Simulation summary

Formula	Case	Functional	Remark	Fermi-referenced Cu 2p3/2 XPS binding energy calibrated to a single measured peak [eV]	Cu 2p3/2 relative binding energy (substrate line set to zero) [eV]	Initial-state component of the Cu 2p3/2 binding energy shift with respect to the substrate line [eV]	Cu 2p3/2 core-level shift from the substrate line (final-state part only) [eV]
adsorbate-free Cu (111) facet	surface Cu atom (bonded to 9 Cu, and to Sn of the adsorbate; 0.1 Å below the adsorbate-free surface's top heavy atom) beside reacted SnI4 (split into I2Sn (on Cu) and 2 × I (on Cu)), coverage = 1.14/nm2	r2SCAN ΔSCF on r2SCAN+rVV10 geometries	its lab check passed, but had no case like this; other products may be lower	933.03	0.23	0.22	0.01